First-principles data

| Crystal | Symmetry | experimental value | Theory | Result |
|---|---|---|---|---|
| Ir2S3 | Pbcn | - | HSE06 hybrid DFT | theoretical electronic band gap 1.79 eV |
| ordered Ba0.5Sr0.5NiO2 | C2/m | - | r2SCAN meta-GGA | theoretical electronic band gap 0.18 eV |
| VF4 | P2_1/c | - | r²SCAN+U+rVV10 fit to orders | magnon bandwidth W from a fit to the energies of magnetic configurations 13 meV; Weiss temperature θ from a fit to spin-configuration energies -24 K; spin-wave velocity (total-energy mapping) 4.9 km/s |
| PbCr2Se4 | P2/m | - | r2SCAN meta-GGA | mass density 6.15 g cm⁻³; cohesive energy (E_coh) 3.59 eV per atom; total DOS at the Fermi energy 0.015 per eV per atom |
| CeMn2Ni3 | Cmmm | - | r2SCAN meta-GGA | mass density 7.77 g cm⁻³; formation energy ΔE_cp relative to the most competing phases 76 meV/atom; cohesive energy (E_coh) 4.31 eV per atom; total DOS at the Fermi energy 0.86 per eV per atom |
| GeS2 | Fdd2 | - | r2SCAN meta-GGA | total magnetic moment per atom 0.00 μ_B/atom |
| Ti2Nb | I4/mmm | - | DFT (PBE) | volume per atom 17.5 Å³/atom |
| BeCl2 | I-43m | - | r2SCAN meta-GGA | theoretical E_g (direct) 7.63 eV |
| Li2HgO2 | Pmm2 | - | r2SCAN meta-GGA | formation energy -1.42 eV per atom |
| Au3Sn | Pmmn | - | r2SCAN meta-GGA | mass density 15.37 g cm⁻³; formation energy ΔE_cp relative to the most competing phases 55 meV/atom; cohesive energy (E_coh) 3.39 eV per atom; total DOS at the Fermi energy 0.25 per eV per atom |
| CaVHO2 | P4/mmm | - | r²SCAN fit to orders | magnon bandwidth W from a fit to the energies of magnetic configurations 173 meV; Weiss temperature θ from a fit to spin-configuration energies -668 K; spin-wave velocity (total-energy mapping) 66.9 km/s |
| CoOsO2Cl4 | C2/m | - | r2SCAN meta-GGA | formation energy -0.78 eV per atom |
| CuIrO2 | R-3m | - | r2SCAN meta-GGA | volume per atom 12.2 Å³/atom |
| BaB2O4 | Pbcn | BaB2O4 (phase not stated): shear modulus = 11 GPa, Young's modulus = 30 GPa | r²SCAN+rVV10 | shear modulus 31 GPa; Young's modulus 80 GPa |
| NiSi3P4 | I-42m | - | r2SCAN meta-GGA | formation energy -0.30 eV per atom |
| Sr3BiI3 | Pm-3m | - | DFT (PBE) | formation energy -1.47 eV per atom |